Simulation summary

Lu(BF4)F2 (space group I-4) by HSE06 -> theoretical least direct gap 10.30 eV
TiF2 (space group Amm2) by r²SCAN+U -> net magnetic moment 0.00 μB/atom
CaLu2O4 (space group P2/m) by r²SCANh -> theoretical least direct gap 4.24 eV, density 7.21 g/cm³; vs experimental value: CaLu2O4 (CaFe2O4 type, Pnma): density 8.09 g/cm³ (single crystal, X-ray diffraction)
zirconium carbosulfide (space group R-3m, no. 166) by r2SCAN -> density 6.01 g/cm³, cohesive energy 6.97 eV/atom, states at Fermi level 0.324 per eV per atom; vs experimental value: Zr2CS (P63/mmc): density 6.2 g/cm³ (theoretical density from lattice parameters)
NaCuMnS2 (space group P3m1, no. 156) by r2SCAN -> theoretical least direct gap 1.28 eV
KCuTiI6 (space group R3) by r²SCAN+rVV10 -> volume 38.3 Å³/atom
NiMn2F6 (space group P-31m, no. 162) by PBE -> density 4.20 g/cm³, energy above competing phases 92 meV/atom, cohesive energy 4.25 eV/atom
LuS2 (space group P21/c) by HSE06 -> theoretical band gap 1.19 eV
Tl2MnCl5 (space group P4/mmm) by r²SCAN+U+rVV10 -> largest atomic moment 3.74 μB, magnetisation 0.00 T, lead of parallel spins over the best other order -58 meV per magnetic atom
SrAg4Sb2 (space group R-3m, no. 166) by PBE -> net magnetic moment 0.00 μB/atom
Heusler Co2TaAl, compare: mixture by PBE against the same mixture -> energy in PBE above the mixture of its competing phases -77 meV per atom
KCu2NbS4 (space group Ama2, no. 40) by r2SCAN -> theoretical least direct gap 1.98 eV
Co2P (space group Pnma) by r2SCAN -> formation energy -0.41 eV/atom; vs experimental value: formation enthalpy -45 kcal/mol, or -0.65 eV/atom (298 K)
Sm2Pt2Cd (space group P4/mbm) by r2SCAN -> density 11.66 g/cm³, energy above competing phases 10 meV/atom, states at Fermi level 0.69 per eV per atom
Al2SnO5 (space group C2/c) by r2SCAN -> theoretical band gap 4.10 eV
Mg2Hf8Re3Rh7 (space group R3m, no. 160) by PBE -> formation energy -0.71 eV/atom